First-principles data

Q: What does r2SCAN+rVV10 shifted to the HSE06 gap give for C6H4F2O (No. 19)?
A: The photon energy at which the direct absorption coefficient reaches 1 μm⁻¹ is 5.42 eV, the calculated E_onset − Eg is 0.08 eV, the photon energy at which the direct absorption coefficient reaches 10 μm⁻¹ is 5.44 eV, the α_direct at λ = 589 nm is 0.00 per μm and the ideal solar cell efficiency for a 0.5 μm thick absorber with direct absorption only is 0.0 %.

Task: estimate the r2SCAN+rVV10 shifted to the HSE06 gap result for matlockite-type CaIF.
Answer: photon energy at which the direct absorption coefficient reaches 1 μm⁻¹ 5.48 eV, calculated E_onset − Eg 0.23 eV, photon energy at which the direct absorption coefficient reaches 10 μm⁻¹ 5.75 eV, α_direct at λ = 589 nm 0.00 per μm and ideal solar cell efficiency for a 0.5 μm thick absorber with direct absorption only 0.0 %

Q: What does r2SCAN shifted to the HSE06 gap with spin–orbit coupling give for AgBi3O10P2 (No. 1)?
A: The photon energy at which the direct absorption coefficient reaches 1 μm⁻¹ is 3.49 eV, the calculated E_onset − Eg is 0.23 eV, the photon energy at which the direct absorption coefficient reaches 10 μm⁻¹ is 4.28 eV, the α_direct at λ = 589 nm is 0.00 per μm and the ideal solar cell efficiency for a 0.5 μm thick absorber with direct absorption only is 1.3 %.

Q: What does r2SCAN shifted to the HSE06 gap give for RbNaGeF6 (P312)?
A: The photon energy at which the direct absorption coefficient reaches 1 μm⁻¹ is 9.03 eV, the calculated E_onset − Eg is 0.54 eV, the photon energy at which the direct absorption coefficient reaches 10 μm⁻¹ is 9.37 eV, the α_direct at λ = 589 nm is 0.00 per μm and the ideal solar cell efficiency for a 0.5 μm thick absorber with direct absorption only is 0.0 %.

Task: estimate the r2SCAN+U shifted to the HSE06 gap result for Mg14NiVO16 (Pmmm).
Answer: photon energy at which the direct absorption coefficient reaches 1 μm⁻¹ 2.88 eV, calculated E_onset − Eg 0.08 eV, photon energy at which the direct absorption coefficient reaches 10 μm⁻¹ 5.60 eV, α_direct at λ = 589 nm 0.00 per μm and ideal solar cell efficiency for a 0.5 μm thick absorber with direct absorption only 1.1 %

Task: estimate the r2SCAN+rVV10 shifted to the HSE06 gap result for C12H20OS4 (P-1).
Answer: photon energy at which the direct absorption coefficient reaches 1 μm⁻¹ 4.35 eV, calculated E_onset − Eg 0.44 eV, photon energy at which the direct absorption coefficient reaches 10 μm⁻¹ 4.78 eV, α_direct at λ = 589 nm 0.00 per μm and ideal solar cell efficiency for a 0.5 μm thick absorber with direct absorption only 0.0 %

Q: What does r2SCAN shifted to the HSE06 gap give for SmHP4O12 (P-1) (remark: 4f levels left out)?
A: The photon energy at which the direct absorption coefficient reaches 1 μm⁻¹ is 8.47 eV, the calculated E_onset − Eg is 0.56 eV, the photon energy at which the direct absorption coefficient reaches 10 μm⁻¹ is 8.66 eV, the α_direct at λ = 589 nm is 0.00 per μm and the ideal solar cell efficiency for a 0.5 μm thick absorber with direct absorption only is 0.0 %.

Q: What does r2SCAN shifted to the HSE06 gap give for triclinic WO3 (P-1)?
A: The photon energy at which the direct absorption coefficient reaches 1 μm⁻¹ is 3.59 eV, the calculated E_onset − Eg is 0.60 eV, the photon energy at which the direct absorption coefficient reaches 10 μm⁻¹ is 3.99 eV, the α_direct at λ = 589 nm is 0.00 per μm and the ideal solar cell efficiency for a 0.5 μm thick absorber with direct absorption only is 1.3 %.

Q: What does r2SCAN+rVV10 shifted to the HSE06 gap give for Pb2RbCs2Cl7 (No. 139)?
A: The photon energy at which the direct absorption coefficient reaches 1 μm⁻¹ is 3.17 eV, the calculated E_onset − Eg is 0.00 eV, the photon energy at which the direct absorption coefficient reaches 10 μm⁻¹ is 3.78 eV, the α_direct at λ = 589 nm is 0.00 per μm and the ideal solar cell efficiency for a 0.5 μm thick absorber with direct absorption only is 3.0 %.

Task: estimate the r2SCAN+rVV10 shifted to the HSE06 gap result for CsAtCl6 (No. 166).
Answer: photon energy at which the direct absorption coefficient reaches 1 μm⁻¹ 3.50 eV, calculated E_onset − Eg 0.04 eV, photon energy at which the direct absorption coefficient reaches 10 μm⁻¹ 3.55 eV, α_direct at λ = 589 nm 0.00 per μm and ideal solar cell efficiency for a 0.5 μm thick absorber with direct absorption only 1.2 %

Q: What does r2SCAN+rVV10 shifted to the HSE06 gap give for CaSO4·2H2O (No. 15)?
A: The photon energy at which the direct absorption coefficient reaches 1 μm⁻¹ is 8.28 eV, the calculated E_onset − Eg is 0.71 eV, the photon energy at which the direct absorption coefficient reaches 10 μm⁻¹ is 9.27 eV, the α_direct at λ = 589 nm is 0.00 per μm and the ideal solar cell efficiency for a 0.5 μm thick absorber with direct absorption only is 0.0 %.

Q: What does r2SCAN shifted to the HSE06 gap give for PdGdSbO6 (No. 149)?
A: The photon energy at which the direct absorption coefficient reaches 1 μm⁻¹ is 3.67 eV, the calculated E_onset − Eg is 0.20 eV, the photon energy at which the direct absorption coefficient reaches 10 μm⁻¹ is 3.96 eV, the α_direct at λ = 589 nm is 0.00 per μm and the ideal solar cell efficiency for a 0.5 μm thick absorber with direct absorption only is 0.6 %.

Q: What does r2SCAN+rVV10 shifted to the HSE06 gap give for SrAg2Rb2Cl6 (No. 12)?
A: The photon energy at which the direct absorption coefficient reaches 1 μm⁻¹ is 4.69 eV, the calculated E_onset − Eg is 0.32 eV, the photon energy at which the direct absorption coefficient reaches 10 μm⁻¹ is 5.57 eV, the α_direct at λ = 589 nm is 0.00 per μm and the ideal solar cell efficiency for a 0.5 μm thick absorber with direct absorption only is 0.0 %.

Q: What does r2SCAN shifted to the HSE06 gap give for Rb6Si10O23 (No. 189)?
A: The photon energy at which the direct absorption coefficient reaches 1 μm⁻¹ is 6.16 eV, the calculated E_onset − Eg is 0.40 eV, the photon energy at which the direct absorption coefficient reaches 10 μm⁻¹ is 8.27 eV, the α_direct at λ = 589 nm is 0.00 per μm and the ideal solar cell efficiency for a 0.5 μm thick absorber with direct absorption only is 0.0 %.

Task: estimate the r2SCAN shifted to the HSE06 gap result for HfCdLi2F8 (No. 82).
Answer: photon energy at which the direct absorption coefficient reaches 1 μm⁻¹ 8.40 eV, calculated E_onset − Eg 0.20 eV, photon energy at which the direct absorption coefficient reaches 10 μm⁻¹ 8.81 eV, α_direct at λ = 589 nm 0.00 per μm and ideal solar cell efficiency for a 0.5 μm thick absorber with direct absorption only 0.0 %

Q: What does r2SCAN shifted to the HSE06 gap give for BeMgH4 (No. 141)?
A: The photon energy at which the direct absorption coefficient reaches 1 μm⁻¹ is 5.79 eV, the calculated E_onset − Eg is 0.72 eV, the photon energy at which the direct absorption coefficient reaches 10 μm⁻¹ is 6.16 eV, the α_direct at λ = 589 nm is 0.00 per μm and the ideal solar cell efficiency for a 0.5 μm thick absorber with direct absorption only is 0.0 %.